Simulation summary

Compound  Symmetry  System  Functional  Remark  Result
adsorbate-free Pt(111) surface  -  ordered monolayer of the phosphonic acid C12H27O3P (R-PO(OH)2 → RPO3* + H2, R = dodecyl), surface density 5 molecules per nm², 1 in each cell  rev-vdW-DF2  not checked against measurements  monolayer formation energy per molecule from the uncoated substrate and the vapor (negative values favorable) -0.70 eV; grafting energy per unit area from the vapour onto the ungrafted surface (negative = favourable) -3.5 eV/nm²; work function Φ of the uncoated substrate 5.98 eV
InGaZnO4 (IGZO)  P2/m  W at the Ga position, Ga and Zn ordered in rows, charge +2, spin 1/2, about Cs symmetry, nucleus: Ga with 5 O at 1.85 to 2.14 Å, 3.4 Å from the atom with the most spin, mean of 2 alike  HSE06  sensitive to the k-mesh  ⁶⁹Ga quadrupolar coupling constant CQ 27.1 MHz; asymmetry of the EFG tensor 0.69; spin density integrated over the atom's Voronoi cell 0.002 electrons; net s-electron spin within the atom's projector augmented-wave sphere 0.001 electrons